Calculated properties

SrMo6Se6 (space group P-6)
functional: r²SCAN+rVV10
density: 6.49 g/cm³
energy above competing phases: 7 meV/atom
cohesive energy: 4.97 eV/atom

monoclinic LaRu3V2O14 (space group C2, no. 5)
functional: r²SCAN+U
density: 5.10 g/cm³
energy above competing phases: 76 meV/atom

triclinic Sn2NbSiS6 (space group P1, no. 1)
functional: r²SCAN+rVV10
density: 3.87 g/cm³
energy above competing phases: 49 meV/atom
cohesive energy: 4.47 eV/atom
states at Fermi level: 0.19 per eV per atom

monoclinic GeW2O7 (space group P21, no. 4)
functional: r²SCAN+U+rVV10
density: 8.32 g/cm³
energy above competing phases: 49 meV/atom

Ti2ReO6 (space group P42/mnm)
functional: DFT (r2SCAN)
density: 6.60 g/cm³
energy above competing phases: 103 meV/atom
cohesive energy: 6.44 eV/atom
states at Fermi level: 0.08 per eV per atom

Ti2RuO (space group Pmm2)
functional: DFT (r2SCAN)
density: 7.04 g/cm³
energy above competing phases: 90 meV/atom
cohesive energy: 6.36 eV/atom
states at Fermi level: 0.26 per eV per atom

monoclinic Na2HfSiO5 (space group P21/c, no. 14), nonmagnetic calculation
functional: DFT (r2SCAN)
density: 4.67 g/cm³
cohesive energy: 5.97 eV/atom

Ca3Fe3As5P (space group P-1)
functional: DFT (r2SCAN)
density: 4.86 g/cm³
energy above competing phases: 19 meV/atom
cohesive energy: 3.93 eV/atom
states at Fermi level: 0.02 per eV per atom

rhombohedral Cu3Si3B2 (space group R-3, no. 148)
functional: DFT (r2SCAN)
density: 4.66 g/cm³
energy above competing phases: 210 meV/atom
cohesive energy: 4.60 eV/atom
states at Fermi level: 0.21 per eV per atom

tetragonal Ca2PdZrO6 (space group P4/mmm, no. 123)
functional: DFT (r2SCAN)
density: 5.19 g/cm³
energy above competing phases: 302 meV/atom
cohesive energy: 5.44 eV/atom
states at Fermi level: 0.42 per eV per atom

cubic Cr7Ge (space group Pm-3, no. 200)
functional: DFT (r2SCAN)
density: 6.85 g/cm³
energy above competing phases: 210 meV/atom
cohesive energy: 3.33 eV/atom
states at Fermi level: 0.23 per eV per atom

hexagonal Be2CON2 (space group P63mc, no. 186)
functional: r²SCAN+rVV10
density: 3.17 g/cm³
energy above competing phases: 256 meV/atom
cohesive energy: 5.84 eV/atom

monoclinic CoGeNS2 (space group P21/c, no. 14)
functional: r²SCAN+rVV10
density: 4.68 g/cm³
energy above competing phases: 168 meV/atom
cohesive energy: 4.24 eV/atom

orthorhombic Sc2Ge (space group Pmma, no. 51)
functional: DFT (r2SCAN)
density: 4.32 g/cm³
energy above competing phases: 39 meV/atom
cohesive energy: 4.76 eV/atom
states at Fermi level: 0.57 per eV per atom

Ru3P4 (space group Pm)
functional: r²SCAN+rVV10
density: 7.19 g/cm³
energy above competing phases: 54 meV/atom
cohesive energy: 5.51 eV/atom
states at Fermi level: 0.29 per eV per atom

tetragonal MnCoAs (space group P4/nmm, no. 129)
functional: DFT (r2SCAN)
density: 7.57 g/cm³
energy above competing phases: -34 meV/atom
cohesive energy: 3.94 eV/atom
states at Fermi level: 0.47 per eV per atom

monoclinic Hg2GeBi4 (space group P21/m, no. 11)
functional: r²SCAN+rVV10
density: 9.89 g/cm³
energy above competing phases: 46 meV/atom
cohesive energy: 2.20 eV/atom
states at Fermi level: 0.22 per eV per atom

triclinic AuSn2SiAs3 (space group P-1, no. 2)
functional: r²SCAN+rVV10
density: 6.71 g/cm³
energy above competing phases: 140 meV/atom
cohesive energy: 3.52 eV/atom
states at Fermi level: 0.18 per eV per atom

Ag3GaSiO5 (space group C2221)
functional: DFT (r2SCAN)
density: 6.14 g/cm³
energy above competing phases: 52 meV/atom
cohesive energy: 4.50 eV/atom

GeO2 (space group C2/m)
functional: DFT (r2SCAN)
density: 4.46 g/cm³
energy above competing phases: 105 meV/atom
cohesive energy: 4.90 eV/atom
expt.: GeO2 (amorphous, vitreous): density 3.637 g/cm³ (298 K); GeO2 (rutile, P42/mnm): cohesive energy 340.9 kcal/mol

monoclinic Ni6Ir (space group C2/m, no. 12)
functional: DFT (r2SCAN)
density: 11.56 g/cm³
energy above competing phases: 7 meV/atom
cohesive energy: 5.00 eV/atom
states at Fermi level: 0.96 per eV per atom

triclinic V2MoO7 (space group P-1, no. 2)
functional: r²SCAN+U+rVV10
density: 4.88 g/cm³
energy above competing phases: 21 meV/atom

triclinic Co3NiAlSi3 (space group P1, no. 1)
functional: DFT (r2SCAN)
density: 6.62 g/cm³
energy above competing phases: 20 meV/atom
cohesive energy: 5.06 eV/atom
states at Fermi level: 0.18 per eV per atom

triclinic CuMoTe2S6 (space group P1, no. 1)
functional: r²SCAN+rVV10
density: 4.22 g/cm³
energy above competing phases: 54 meV/atom
cohesive energy: 3.67 eV/atom
states at Fermi level: 0.15 per eV per atom

tetragonal Fe5B3 (space group I4/mcm, no. 140)
functional: DFT (r2SCAN)
density: 7.22 g/cm³
energy above competing phases: 12 meV/atom
cohesive energy: 5.48 eV/atom
states at Fermi level: 0.46 per eV per atom

tetragonal RaTi2Sb2 (space group I4/mmm, no. 139)
functional: DFT (r2SCAN)
density: 6.35 g/cm³
energy above competing phases: 44 meV/atom
cohesive energy: 3.93 eV/atom
states at Fermi level: 0.33 per eV per atom

triclinic CuHf2O5 (space group P-1, no. 2)
functional: DFT (r2SCAN)
density: 9.05 g/cm³
cohesive energy: 6.82 eV/atom

CaMo (space group P4/nmm)
functional: DFT (r2SCAN)
density: 3.86 g/cm³
energy above competing phases: 42 meV/atom
cohesive energy: 3.82 eV/atom
states at Fermi level: 0.52 per eV per atom

orthorhombic Hf2Mo2N (space group Pmmm, no. 47)
functional: DFT (r2SCAN)
density: 12.29 g/cm³
energy above competing phases: 60 meV/atom
cohesive energy: 6.57 eV/atom
states at Fermi level: 0.49 per eV per atom

rhombohedral NiCoTe3 (space group R-3, no. 148)
functional: r²SCAN+rVV10
density: 8.03 g/cm³
energy above competing phases: 31 meV/atom
cohesive energy: 3.66 eV/atom
states at Fermi level: 0.39 per eV per atom

monoclinic WNiCu2 (space group Pm, no. 6)
functional: DFT (r2SCAN)
density: 12.41 g/cm³
energy above competing phases: 56 meV/atom
cohesive energy: 5.07 eV/atom
states at Fermi level: 0.47 per eV per atom

monoclinic IrVO3 (space group Pm, no. 6)
functional: r²SCAN+U
density: 9.08 g/cm³
energy above competing phases: 73 meV/atom
states at Fermi level: 0.26 per eV per atom